r²SCAN predicts that interstitial H near the interface of amorphous La2O3 on amorphous HfO2 (5.3 Å into the amorphous La2O3 from interface 2, bonded to 1 La + 1 O at charge +1, bonded to 3 La at charge -1) (remark: one site in one model; shallow levels aren't counted; includes a wider rearrangement of the stack) has a stable charge state at the VBM of amorphous La2O3 of 1 e and a most stable charge state when E_F lies at the CBM of a-La2O3 of -1 e.